Simulation summary

[r2SCAN+rVV10] trigonal ZnIr₂Sn₂ (P3̄m1), (0001) surface, 11.0 Å film: electronic density of states near the Fermi level (within about 0.2 eV) = 0.360 states/eV per atom
[r2SCAN meta-GGA] monoclinic Ta₃Nb₈ (C2/m), neutral Ta_Nb defect (next to 3 Nb and 5 Ta), 33-atom cell: electronic density of states near the Fermi level (within about 0.4 eV) = 1.347 states/eV per atom
[TASK] monoclinic ThBrCl (P2₁/m), free-standing 2D crystal, 1 layer: electronic density of states near the Fermi level (within about 0.2 eV) = 0.417 states/eV per atom
[HSE06 hybrid DFT] trigonal TiCoGe (P31m): electronic density of states near the Fermi level (within about 0.4 eV) = 0.308 states/eV per atom, spin polarisation near the Fermi level = -25.36 %, max. atomic spin moment m_s = 1.722 μ_B
[vdW-DF-C09] monoclinic RuRh₄ (C2/m): electronic density of states near the Fermi level (within about 0.4 eV) = 1.229 states/eV per atom
[DFT-LDA] hexagonal ScAgGe (P6̄2m), (101̄0) surface, 13.8 Å film: electronic density of states near the Fermi level (within about 0.2 eV) = 0.422 states/eV per atom
[r2SCAN+rVV10] triclinic Sr₃In₇Ga₄ (P1̄), neutral Sr_In defect (5-fold site), 28-atom cell: electronic density of states near the Fermi level (within about 0.4 eV) = 0.337 states/eV per atom
[HSE06 hybrid DFT] orthorhombic Cu₂CdGeSe₂Te₂ (Fmm2), As_Te defect, 1 in 8: substitution energy = 1.1 eV
[HSE06 hybrid DFT] monoclinic Ca₃Mg₄Ge₄ (C2/m), neutral V_Mg defect, 33-atom cell: electronic density of states near the Fermi level (within about 0.4 eV) = 0.174 states/eV per atom
[DFT (PBEsol)] orthorhombic Ra₂AuO₃ (Immm), (100) surface, 7.7 Å film: electronic density of states near the Fermi level (within about 0.2 eV) = 0.216 states/eV per atom
[DFT (PBEsol)] hexagonal BaMgGa₄ (P6/mmm): electronic density of states near the Fermi level (within about 0.4 eV) = 0.469 states/eV per atom
[optB86b-vdW] triclinic Ga₂Al₃AsSb₄ (P1), Te_Sb defect (site 2 of 4), 1 in 12: calculated largest E_g near the Fermi energy = 0.344 eV, calculated gap between the highest occupied and lowest unoccupied levels = 0.000 eV
[TM] TiPtAu (P4/nmm), (100) surface, 10.1 Å film: calculated bandgap energy = 0.0 eV
[r2SCAN meta-GGA] triclinic Ag₃AuHg₂O₈ (P1̄): mixing energy relative to Ag₂HgO₄ and Au₂HgO₄ in the I41/a structure = -3.715 meV/atom
[r2SCAN meta-GGA] Cd8TeSe4S3 (P3m1): electron effective mass = 0.11 m_e
[SOGGA] tetragonal trinickel boride (Ni₃B) (I4̄), (110) surface, 11.8 Å film: electronic density of states near the Fermi level (within about 0.2 eV) = 0.807 states/eV per atom
[r2SCAN meta-GGA] hexagonal magnesium silicide (Mg₂Si) (P6̄2m): formation enthalpy = -0.1 eV atom⁻¹ [measured: Mg2Si (cubic, Fm-3m): formation enthalpy = -63.59 kJ/mol, or -0.2197 eV/atom]
[DFT (PBEsol)] rhombohedral thallium arsenic selenide (Tl₃AsSe₃) (R3m), (112̄0) surface, 14.7 Å film: valence band maximum below the vacuum level = 4.6 eV
[DFT (PBEsol)] tetragonal Nb₂TiMoC₄ (I4̄m2), Hf_Mo defect, 1 in 4: substitution energy = -2.1 eV
[r2SCAN meta-GGA] tetragonal CaPdMnGe₂ (I4̄m2), (100) surface, 4.1 Å film: calculated bandgap energy = 0.0 eV
[HSE06 hybrid DFT] tetragonal Cs₂SnCl₃Br (I4mm): calculated bandgap energy = 2.2 eV
[DFT (PBEsol)] cubic VMnFeCo (F4̄3m), (110) surface, 8.0 Å film (remark: doubtful): surface formation energy = 2.9 J/m²
[r2SCAN+rVV10] cubic LiTaCoAl (F4̄3m), neutral V_Ta defect, 32-atom cell, from the pure elements: formation energy E_f = 2.8 eV
[HSE06 hybrid DFT] AuTlSb (Pna21), Pb substituting for Tl (site 2 of 2), 1 in 8: electronic density of states near the Fermi level (within about 0.4 eV) = 0.258 states/eV per atom
[r2SCAN meta-GGA] Hg3Zn2SeTe4 (Imm2), (010) surface, 8.9 Å film: surface formation energy = 0.2 J/m²
[HSE06 hybrid DFT] cubic HfRhCuZn (F4̄3m): calculated bandgap energy = 0.0 eV
[DFT (PBEsol)] cubic Cs₂TlMnCl₆ (Fm3̄m), neutral Tl_Cs defect, 40-atom cell: electronic density of states near the Fermi level (within about 0.4 eV) = 0.176 states/eV per atom, spin polarisation near the Fermi level = 99.94 %, net spin magnetisation per cell = 16 μ_B, max. atomic spin moment m_s = 3.736 μ_B
[WC] Sc3As2S (P-3m1) (remark: doubtful: it includes the strain energy of another functional's geometry): formation enthalpy = -1.6 eV atom⁻¹
[PET-MAD-S 1.6 (machine-learned potential)] TaN (P-62m), H substituting for N, 1 in 18: substitution energy = 2.9 eV
[HISS] orthorhombic Zr₂TiGaC (Cmcm): calculated bandgap energy = 0.0 eV
[rVV10] tetragonal Sc₂SnO₂ (I4/mmm): K_0 = 72 GPa
[r2SCAN meta-GGA] cubic La₃TlC (Pm3̄m), neutral V_C defect, 35-atom cell: electronic density of states near the Fermi level (within about 0.4 eV) = 0.630 states/eV per atom